Calculated properties

According to r2SCAN meta-GGA, Sr2Nb2O7 in Cmc21 (-3% biaxial strain in the (001) plane) has an average electron effective mass of 1.46 m_e.

According to HSE06 hybrid DFT, ordered Sn0.25Ge0.75 in P-4m2 has a calculated electronic band gap of 0.0 eV.

At the r2SCAN meta-GGA level, TaNi2Pd in Pmmn shows a near-Fermi-level density of states (DOS, window half-width ≈ 0.2 eV) of 0.567 states/eV per atom.

At the rMS-RPBEl level, V4MnIr5 in P4/mmm shows a net magnetic moment μ of 0.2 μ_B/atom.